Within DFT-PBEsol, Na2Al2Po3Te [Fmm2] (remark: doubtful) is found to have a static relative permittivity of 18.2.
Within DFT (r2SCAN), Mg2Zn2S3Se [P3m1] (+2% uniaxial strain along [11-20], other dimensions held) is found to have a static relative permittivity of 8.0.
Sr2SnO2SeS [Cm, no. 8] was studied in DFT (r2SCAN), where its static relative permittivity equals 17.5.
YSbO4 [I41/amd] was studied in DFT-PBEsol, where its static relative permittivity equals 12.3.
TeSe3O8 [C2, no. 5] was studied in DFT-PBEsol, where its static relative permittivity equals 46.3.
MgHgZn2Se4 [I-42m, no. 121] was studied in DFT (r2SCAN), where its static relative permittivity equals 11.0.
Within DFT-PBEsol, La2Pd2O5 [P42/m] (+4.5% shear strain between [001] and [110]) is found to have a static relative permittivity of 18.8.
Within DFT (r2SCAN), NaInSe2 [P-3m1, no. 164] (-3% biaxial strain in the (0001) plane, other dimensions held) is found to have a static relative permittivity of 13.5.
Within DFT (r2SCAN), ScGaAl2N4 [Pmm2, no. 25] is found to have a static relative permittivity of 9.8.
RbCN [Pmmn] (on the lattice of KCN) was studied in DFT-PBEsol, where its static relative permittivity equals 3.9.
In the lab, unstrained BaLa0.5Nb0.5O3 (alloy) shows a static permittivity of 45 (ceramic, microwave frequency). Ba2LaNbO6 [R-3, no. 148] (+0.8% biaxial strain in the (0001) plane) was studied in DFT-PBEsol, where its static relative permittivity equals 62.2.
Within DFT-PBEsol, NaNbO2 [R3m, no. 160] is found to have a static relative permittivity of 10.8.
Rb3NbSeTe3 [R3m] (+1.2% biaxial strain in the (0001) plane) was studied in DFT (r2SCAN), where its static relative permittivity equals 8.5.
Within DFT-PBEsol, CsK2Cl3 [P-3m1, no. 164] is found to have a static relative permittivity of 5.6.
Within DFT (r2SCAN), Ba2WO5 [Pnma, no. 62] (+3% uniaxial strain along [001]) is found to have a static relative permittivity of 61.5.
SrHOBr [P63mc] was studied in DFT (r2SCAN), where its static relative permittivity equals 6.4.
Within r2SCAN+D3(BJ)-ATM, Si2CN4 [Aea2, no. 41] (+0.75% shear strain between [001] and [100]) is found to have a static relative permittivity of 6.3.
Within DFT (r2SCAN), Rb2OsO2F4 [C2/m, no. 12] (+1.5% shear strain between [010] and [100]) is found to have a static relative permittivity of 7.3.
LaNaOTe [P4/nmm, no. 129] was studied in DFT-PBEsol, where its static relative permittivity equals 17.0.
Within DFT-PBEsol, Ag2ZnI4 (silver zinc iodide) [P-42m, no. 111] is found to have a static relative permittivity of 6.9.
Within DFT-PBEsol, MgYNO [Pmc21, no. 26] is found to have a static relative permittivity of 15.6.
Rb2Li2ZrTe4 [C222, no. 21] was studied in DFT (r2SCAN), where its static relative permittivity equals 8.8.
Sr6SnO8 [Fm-3m, no. 225] was studied in DFT-PBEsol, where its static relative permittivity equals 13.2.
Zr3N2O3 [Cmcm, no. 63] was studied in DFT-PBEsol, where its static relative permittivity equals 19.4.
Within DFT-PBEsol, Mg2PtO4 [Cmmm] is found to have a static relative permittivity of 8.6.
Na2HgSnS4 [I-4, no. 82] was studied in DFT-PBEsol, where its static relative permittivity equals 10.1.
CaBiO3 [R3] was studied in DFT (r2SCAN), where its static relative permittivity equals 18.1.
MgHg2S3 [Cmc21, no. 36] was studied in DFT-PBEsol (remark: doubtful), where its static relative permittivity equals 13.6.
In experiments on unstrained Li2O (Fm-3m), the static permittivity is 8.8 (polycrystal, 298 K). Within r2SCAN+D3(BJ)-ATM, Li2O (lithia) [Pnma, no. 62] (+2.4% biaxial strain in the (001) plane) is found to have a static relative permittivity of 16.2.
Within DFT-PBEsol, wolframite-type scandium orthoniobate (+3% biaxial strain in the (001) plane, other dimensions held) is found to have a static relative permittivity of 32.8.
Within DFT (r2SCAN), Al5C3N [P63mc, no. 186] (+1.5% biaxial strain in the (10-10) plane) is found to have a static relative permittivity of 14.5.
In the lab, unstrained C (diamond, Fd-3m) shows a static permittivity of 5.68. C [Fd-3m] (+3% biaxial strain in the (110) plane) was studied in DFT-PBEsol, where its static relative permittivity equals 6.0.